Calculated properties

tetragonal SrCa$_{3}$Pb$_{2}$Ti$_{2}$O$_{12}$ in P$\bar{4}$, No. 81 by MACE-MPA-0 (machine-learned potential) → highest Γ-point phonon frequency of the simulation cell 723.5 cm⁻¹
cubic Cd$_{4}$Te$_{3}$Se in P$\bar{4}$3m, No. 215 by bond-order (force field) → highest Γ-point phonon frequency of the simulation cell 204.4 cm⁻¹, E$_{mix}$ (ref. CdTe and CdSe, both F$\bar{4}$3m) 9.449 meV atom⁻¹
In2AlGaSe2Te2 in Pm by PBE+D3(BJ) → highest Γ-point phonon frequency of the simulation cell 351.1 cm⁻¹, E$_{mix}$ (ref. InGaSeTe and InAlSeTe, both Pm) 14.82 meV atom⁻¹
LiSbTi2O6 in R3 by MACE-MPA-0 (machine-learned potential) → highest Γ-point phonon frequency of the simulation cell 763.2 cm⁻¹
zinc-blende CdSe in F-43m by LDA → highest Γ-point phonon frequency of the simulation cell 202.6 cm⁻¹
La2LuYO6 in Pm by SevenNet-l3i5+D3(BJ) (machine-learned potential) → highest Γ-point phonon frequency of the simulation cell 550.1 cm⁻¹, E$_{mix}$ (ref. La$_{3}$YO$_{6}$ and Lu$_{3}$YO$_{6}$, both Pm) 11.78 meV atom⁻¹
Au3Y3Se5S in R3 by PBE → highest Γ-point phonon frequency of the simulation cell 277.8 cm⁻¹, E$_{mix}$ (ref. AuYS$_{2}$ and AuYSe$_{2}$, both P3m1) -16.89 meV atom⁻¹
cubic TiLi in Pm$\bar{3}$m, No. 221 by PBE (remark: doubtful) → highest Γ-point phonon frequency of the simulation cell 424.2 cm⁻¹
cubic SrCaHfGeO$_{6}$ in F$\bar{4}$3m, No. 216 by PBEsol → highest Γ-point phonon frequency of the simulation cell 865.0 cm⁻¹
monoclinic Ta$_{2}$WPtGe$_{4}$ in Pm, No. 6 by PET-OMat-S (machine-learned potential) → highest Γ-point phonon frequency of the simulation cell 264.9 cm⁻¹
tetragonal NaLiH$_{2}$ in P4/mmm, No. 123 by PBEsol → highest Γ-point phonon frequency of the simulation cell 1012 cm⁻¹, E$_{mix}$ (ref. LiH and NaH, both Fm$\bar{3}$m) 65.34 meV atom⁻¹
trigonal SnSi$_{2}$Ge in P3m1, No. 156 by PET-OMat-S (machine-learned potential) → highest Γ-point phonon frequency of the simulation cell 368.2 cm⁻¹, E$_{mix}$ (ref. SnSi$_{3}$ and SnGe$_{3}$, both P3m1) 17.07 meV atom⁻¹
trigonal Sc$_{2}$AlN$_{3}$ in P$\bar{3}$m1, No. 164 by PET-OMAD-S+D3(BJ) (machine-learned potential) → highest Γ-point phonon frequency of the simulation cell 711.8 cm⁻¹
Sc4O3SeS2 in C2 by r²SCAN → highest Γ-point phonon frequency of the simulation cell 451.0 cm⁻¹
tetragonal Ca$_{2}$HgSn in I4/mmm, No. 139 by PET-MAD-S 1.6 (machine-learned potential) → highest Γ-point phonon frequency of the simulation cell 222.6 cm⁻¹
orthorhombic GaAl$_{3}$PAs$_{3}$ in Amm2, No. 38 by PBE+D4 (remark: doubtful: the pseudopotential, basis or grid may have caused an error) → highest Γ-point phonon frequency of the simulation cell 411.3 cm⁻¹
cubic Cd$_{3}$ZnS$_{4}$ in P$\bar{4}$3m, No. 215 by LDA → highest Γ-point phonon frequency of the simulation cell 324.8 cm⁻¹
orthorhombic BaSrTe$_{4}$O$_{12}$ in Amm2, No. 38 by MACE-MPA-0 (machine-learned potential) → highest Γ-point phonon frequency of the simulation cell 767.6 cm⁻¹
rhombohedral TaVMoWO$_{11}$ in R3m, No. 160 by PET-MAD-S 1.6+D3(BJ) (machine-learned potential) → highest Γ-point phonon frequency of the simulation cell 1037 cm⁻¹, E$_{mix}$ (ref. TaVMo$_{2}$O$_{11}$ and TaVW$_{2}$O$_{11}$, both R3m) -0.218 meV atom⁻¹
cubic Ag$_{4}$IBr$_{3}$ in Pm$\bar{3}$m, No. 221 by SevenNet-0 (machine-learned potential) → highest Γ-point phonon frequency of the simulation cell 98.78 cm⁻¹, E$_{mix}$ (ref. AgBr and AgI, both Fm$\bar{3}$m) -2.155 meV atom⁻¹
monoclinic Ge$_{2}$SnSiO$_{8}$ in Pm, No. 6 by rigid-ion Morse (force field) → highest Γ-point phonon frequency of the simulation cell 956.9 cm⁻¹, E$_{mix}$ (ref. GeSiO$_{4}$ and GeSnO$_{4}$, both Pmn21) 21.50 meV atom⁻¹
BaSr3S6 in Imm2 by PET-OMat-S+D3(BJ) (machine-learned potential) → highest Γ-point phonon frequency of the simulation cell 473.6 cm⁻¹, E$_{mix}$ (ref. Ba$_{2}$S$_{3}$ and Sr$_{2}$S$_{3}$, both I41md) 19.36 meV atom⁻¹
trigonal Cd$_{4}$Hg$_{2}$Se$_{5}$S in P3m1, No. 156 by PBEsol → highest Γ-point phonon frequency of the simulation cell 269.5 cm⁻¹, E$_{mix}$ (ref. Cd$_{2}$HgS$_{3}$ and Cd$_{2}$HgSe$_{3}$, both P3m1) 0.307 meV atom⁻¹
HfSnO4 in I41/a by MACE-MPA-0+D3(BJ) (machine-learned potential) → highest Γ-point phonon frequency of the simulation cell 713.9 cm⁻¹
antifluorite dilithium selenide by PBE → highest Γ-point phonon frequency of the simulation cell 451.1 cm⁻¹
Sr3TiMoO8 in R3m, No. 160 by PET-MAD-S 1.6 (machine-learned potential) → highest Γ-point phonon frequency of the simulation cell 932.0 cm⁻¹
cubic Cs$_{3}$TeH in Pm$\bar{3}$m, No. 221 by PET-OMat-S (machine-learned potential) → highest Γ-point phonon frequency of the simulation cell 652.5 cm⁻¹
orthorhombic Pb$_{4}$S$_{2}$TeSe in Fmm2, No. 42 by MACE-MPA-0 (machine-learned potential) → highest Γ-point phonon frequency of the simulation cell 174.7 cm⁻¹, E$_{mix}$ (ref. Pb$_{2}$STe and Pb$_{2}$SSe, both Pmm2) 8.305 meV atom⁻¹
orthorhombic Zn$_{2}$CdS$_{3}$ in Cmc2$_{1}$, No. 36 by PBE → highest Γ-point phonon frequency of the simulation cell 311.9 cm⁻¹, E$_{mix}$ (ref. CdS and ZnS, both P63mc) 4.106 meV atom⁻¹
cubic Cd$_{3}$ZnTe$_{4}$ in P$\bar{4}$3m, No. 215 by SevenNet-0 (machine-learned potential) → highest Γ-point phonon frequency of the simulation cell 145.7 cm⁻¹
high-pressure rhombohedral KO$_{3}$Cl by r²SCAN → highest Γ-point phonon frequency of the simulation cell 970.9 cm⁻¹
L12 LaSn3 in Pm-3m by MACE-MPA-0 (machine-learned potential) → highest Γ-point phonon frequency of the simulation cell 126.5 cm⁻¹